First-principles data

crystal, method, remark, result
amorphous Zn56In24Si20 oxide, r2SCAN+rVV10, a learned potential made the glass, density 5.193 g/cm³; Young's modulus 85.687 GPa; mean coordination of the cations 4.486; mean bond length 1.968 Å; formation energy -1.971 eV/atom
amorphous Ge26Si14Te60, r2SCAN+rVV10, a learned potential made the glass, density 4.911 g/cm³; Young's modulus 20.987 GPa; mean coordination 2.783; mean bond length 2.623 Å; formation energy 0.040 eV/atom